Calculated properties

At the r2SCAN meta-GGA level, the (10-10) Al2 S3 surface (R-3c) (5.2 Å film) shows a surface formation energy of 0.3 J m-2.